The reaction Ge-O + NH3 → Ge-NH2 + H-O of one molecule with one Ge-O bond in amorphous GeO2 (at one 1.76 Å bond picked as typical, with the attacked Ge bonded to O at 1.76, O at 1.76, O at 1.76 and O at 1.77 Å, and the leaving O to 2 Ge at an angle of 126° to the bond, with the molecule beside it, before it reacts) was studied in r²SCAN+rVV10 (remark: a learned potential made the glass; other bonds change too), where its Bader charge of the attacked Ge equals 2.49 e, its Bader charge of the leaving O equals -1.30 e, its Bader charge of the molecule's N equals -1.28 e and its Bader charge of the transferred H equals 0.48 e.